Crystal; Symmetry; System; Functional; Ru–O interatomic distance (6 closest O neighbours) [Å]; Harmonic ruthenium–oxygen stretch constant for the 6 closest oxygen atoms [eV/Å²]
bixbyite indium oxide; Ia-3; Ru_{In}, S6-symmetric In site, charge +2, 3 unpaired electrons; HSE06; 1.97; 6.6